At the r2SCAN+D4 level, a neutral Zn vacancy defect (site 3 of 4) in AgCu₄Zn₈ [C2/m] (26-atom cell, from the pure elements) (remark: doubtful) shows a formation energy of 1.32 eV.